Computed values

With SevenNet-l3i5 (machine-learned potential), we obtain for VTa3CN3 (P3m1) a wavenumber of the lowest-lying optical phonon at the Brillouin zone centre (negative if imaginary) of 71.84 1/cm.